With r²SCAN, we obtain for Ag2Ni3Mn3FePd(AsO4)2(PO4)4 (space group C2) a formation energy of -1.72 eV atom⁻¹.